Computed values

Compound & System & Theory & Remark & Transition level above valence band of 4H-SiC (+2/0) [eV] \\
\hline
substitutional Si on the C site near the SiO$_{2}$/4H-SiC(11$\bar{2}$0) interface & 0.5 Å past interface 1 into 4H-SiC, position bonded to 4 silicon atoms & r2SCAN meta-GGA & one site in one model; the same calculation in HSE06 missed its lab check & 0.39 \\